Computed values

Compound, Symmetry, Case, Functional, Remark, Result
Mo₄Re intermetallic, No. 12, "(100) surface, 19.1 Å thin film", PBEsol, -, density of states within about 0.2 eV of the Fermi level 0.849 states/eV per atom
NiPdSi2, Pmn21, -, PBEsol, -, density of states within about 0.2 eV of the Fermi level 0.248 states/eV per atom
CaAu₂Cd intermetallic, No. 225, "(110) surface, 9.7 Å thin film", r²SCAN, doubtful, density of states within about 0.2 eV of the Fermi level 0.467 states/eV per atom
HfNiSi (hafnium nickel silicide), -, "slab model of the (110) surface, approximately 10 Å thick, indexed in the ordered unit cell, with Pd on the outermost Hf sites", PBEsol, -, density of states within about 0.2 eV of the Fermi level 0.719 states/eV per atom
RuNiGe₂ (ruthenium nickel germanide), No. 123, -, PBE, -, density of states within about 0.2 eV of the Fermi level 0.558 states/eV per atom
CuNi3Sn2, -, "(001) film, about 13 Å thick ({001} on the underlying tetragonal axes), with Si for the outermost Sn", PBE, -, density of states within about 0.2 eV of the Fermi level 0.583 states/eV per atom
PtAl intermetallic, -, "slab model of the (110) surface, approximately 13 Å thick, with Ga on the outermost Al sites", PBEsol, -, density of states within about 0.2 eV of the Fermi level 0.378 states/eV per atom
TiRuSi, Pnma, "(001) surface, 3.6 Å film", PBE, -, density of states within about 0.2 eV of the Fermi level 1.036 states/eV per atom
MnFe intermetallic, No. 123, "(110) surface, 5.1 Å thin film", PBE, doubtful, density of states within about 0.2 eV of the Fermi level 2.442 states/eV per atom
Fe2SeTe, P-6m2, -, BLYP, -, density of states within about 0.2 eV of the Fermi level 0.978 states/eV per atom; spin polarisation near the Fermi level -15.89 %; largest spin moment on one atom 1.584 μB
RhNiAl₂ intermetallic, No. 123, "(110) surface, 4.2 Å thin film", PBEsol, -, density of states within about 0.2 eV of the Fermi level 0.568 states/eV per atom
FePt intermetallic, No. 166, "(112̄0) surface, 4.0 Å thin film", PBEsol, -, density of states within about 0.2 eV of the Fermi level 1.254 states/eV per atom; spin polarisation near the Fermi level -64.59 %; largest spin moment on one atom 3.007 μB
Ga3PAsSb, P3m1, -, LDA, -, density of states within about 0.2 eV of the Fermi level 0.033 states/eV per atom
MnAs, Pnma, "(001) surface, 11.9 Å film", r²SCAN, -, density of states within about 0.2 eV of the Fermi level 0.516 states/eV per atom; spin polarisation near the Fermi level -20.18 %; largest spin moment on one atom 3.532 μB
Pd, -, "(111) surface, 17.9 Å thin film", WC, -, density of states within about 0.2 eV of the Fermi level 2.195 states/eV per atom
TiVGeSi3, C2, "(100) surface, 8.3 Å film", PBE+rVV10L, -, density of states within about 0.2 eV of the Fermi level 0.652 states/eV per atom